First-principles data

Ge2As2Te5 [P-3m1], +1% uniaxial strain along [11-20] / GLLB-SC (remark: doubtful: the k-points may have missed a band edge, or a crossing of bands) / hole mass (harmonic mean over directions): 0.070 m_e
Zn3SSeTe [P3m1, No. 156] / GGA-PBE / hole mass (harmonic mean over directions): 0.244 m_e
Sn4S5Se3 [Cm], -2% biaxial strain in the (001) plane / DFT-LDA (remark: doubtful) / hole mass (harmonic mean over directions): 0.624 m_e
arsenopyrite FeAsS, -2% (100) biaxial strain / optB88-vdW (remark: doubtful) / hole mass (harmonic mean over directions): 1.347 m_e
cubic SrZrO3 [Pm-3m, No. 221] / revTPSS (remark: doubtful) / hole mass (harmonic mean over directions): 1.232 m_e
Zn2Sn2GeO8 [C2/m, No. 12] / r2SCAN meta-GGA (remark: doubtful) / hole mass (harmonic mean over directions): 2.166 m_e
Ga5AlP6 [Cm, No. 8], [001], [010] shear strain component = +2.25% / GGA-PBEsol (remark: doubtful: the result may have an error that comes from the set-up or the analysis) / hole mass (harmonic mean over directions): 0.234 m_e
Tl12NFBr8 [P4/m, No. 83] / PW91 / hole mass (harmonic mean over directions): 0.450 m_e
InGaN2 [P63mc, No. 186], pressurized to 4 GPa / GGA-PBEsol / hole mass (harmonic mean over directions): 0.694 m_e
Al4N3F3 [C2, No. 5] / GGA-PBE / hole mass (harmonic mean over directions): 1.976 m_e
MgZnSn2O6 [R3], +3.6% biaxial strain in the (0001) plane / PBE+D3 (remark: doubtful) / hole mass (harmonic mean over directions): 1.995 m_e
BeBrCl [Pbam] / DFT-LDA / hole mass (harmonic mean over directions): 1.603 m_e
ScGaIn2O6 [R3, No. 146], [11-20], [0001] shear strain component = +5.4% / GGA-PBEsol (remark: doubtful) / hole mass (harmonic mean over directions): 2.034 m_e
InGaSn2O6 [R3, No. 146] / revPBE+D3(BJ) / hole mass (harmonic mean over directions): 1.968 m_e
Sr6SiGeO2 [Pmma, No. 51], 67% unlike-species pairs, Pmma ordering / GGA-PBE (remark: doubtful: the gap is so narrow that the bands may be inverted) / hole mass (harmonic mean over directions): 0.090 m_e
Hf2ZrS2Se4, two-dimensional structure, uniaxially strained in-plane by +2.25%, normal to a shortest lattice vector / optB86b-vdW / hole mass (harmonic mean over directions): 0.205 m_e